Computed values

Within HSE, the (10-11) surface of rhombohedral CuNi2Sn4 (No. 166) (10.7 Å film) is found to have a calculated bandgap of 0.0 eV. tetragonal AgLa2Pd4Si3 (No. 115) was studied in r²SCAN, where its N(E) within ~0.4 eV of E_F equals 0.532 states/eV per atom. Within HSE, Pt substituting for W (next to 6 Se) in W3MoSe3Te5 (P3m1) (1 in 9) (remark: doubtful: a hybrid seldom loses a moment, so this one has probably kept a false state from its start) is found to have a calculated energy of the lowest unoccupied state relative to the highest occupied state of 0.000 eV, a net spin magnetic moment per cell of 0.000 μB and a max. atomic spin moment m_s of 0.000 μB. Within GGA-PBEsol, neutral Cs_i in orthorhombic AuBiCs2 (No. 63) (32-atom cell) is found to have a calculated largest gap near E_F of 0.700 eV and a calculated energy of the lowest unoccupied state relative to the highest occupied state of 0.000 eV.